crystal, case, theory, remark, transition level above valence band of bixbyite In2O3 (0/-1) [eV]
nitrogen-decorated oxygen vacancy close to the a-Al2O3/bixbyite-In2O3(001) interface, 0.1 Å from interface 1 on the amorphous Al2O3 side, HSE, one site in one model; a metastable level; this method missed its lab check, 1.79